[PBEsol] TiGeSi [F222]: mean atomic volume = 14.7 Å³ per atom
[PET-MAD-S 1.6 (machine-learned potential)] WNb₃O₈ [Immm], external pressure of 10 GPa: mean atomic volume = 11.1 Å³ per atom
[PBE+D3(BJ)] Hg₃S₂Se [C2], (001)-plane biaxial strain: -1%: mean atomic volume = 24.3 Å³ per atom
[PET-MAD-S 1.6 (machine-learned potential)] InAlP2 [P-4m2], +2% uniaxial strain along [001]: mean atomic volume = 23.1 Å³ per atom
[SevenNet-l3i5 (machine-learned potential)] SnC2O6 [C222]: mean atomic volume = 12.6 Å³ per atom
[r²SCAN] Sn4Se5S3 [Cm], +2% biaxial strain in the (010) plane: mean atomic volume = 26.7 Å³ per atom
[r²SCAN] CuAu-ordered Ga2AsSb [P-4m2]: mean atomic volume = 25.7 Å³ per atom
[PET-OMAD-S (machine-learned potential)] Ba2ZrTiO6 [P4/mmm], +1.2% uniaxial strain along [100]: mean atomic volume = 13.7 Å³ per atom